First-principles data

NaBa3Si23 (space group Pm-3n)
functional: r²SCAN
electronic density of states at the Fermi level N(EF): 0.37 per eV per atom

Ti3Ta2Nb3 (space group Immm)
functional: r²SCAN
electronic density of states at the Fermi level N(EF): 1.40 per eV per atom

Ag2La8Sn (space group C2/m)
functional: r²SCAN
electronic density of states at the Fermi level N(EF): 1.02 per eV per atom

AuIn3Ga3Ge2 (space group P-62m)
functional: r²SCAN
electronic density of states at the Fermi level N(EF): 0.34 per eV per atom

NbPtTa6 (space group Amm2)
functional: r²SCAN
electronic density of states at the Fermi level N(EF): 0.81 per eV per atom

AgBi6S9 (space group C2/m)
functional: r2SCAN+rVV10
electronic density of states at the Fermi level N(EF): 0.13 per eV per atom

B4ScZr (space group P6/mmm)
functional: r²SCAN
electronic density of states at the Fermi level N(EF): 0.24 per eV per atom

Bi6In12Sr (space group R-3)
functional: r2SCAN+rVV10
electronic density of states at the Fermi level N(EF): 0.47 per eV per atom

MgMnPt6 (space group P4/mmm)
functional: r²SCAN
electronic density of states at the Fermi level N(EF): 0.76 per eV per atom

LaPd6Sn (space group P4/mmm)
functional: r²SCAN
electronic density of states at the Fermi level N(EF): 0.24 per eV per atom

MgAg7In4 (space group P-1)
functional: r²SCAN
electronic density of states at the Fermi level N(EF): 0.23 per eV per atom

Ir8Rh2V (space group C2/m)
functional: r²SCAN
electronic density of states at the Fermi level N(EF): 0.90 per eV per atom

AgSr8Zn2 (space group C2/m)
functional: r²SCAN
electronic density of states at the Fermi level N(EF): 0.61 per eV per atom

GaPtRhSc (space group I-4m2)
functional: r²SCAN
electronic density of states at the Fermi level N(EF): 0.24 per eV per atom

BaBiCa (space group I4/mmm)
functional: r2SCAN+rVV10
electronic density of states at the Fermi level N(EF): 0.13 per eV per atom

La3Rh2Pd2Ge4 (space group Immm)
functional: r²SCAN
electronic density of states at the Fermi level N(EF): 0.60 per eV per atom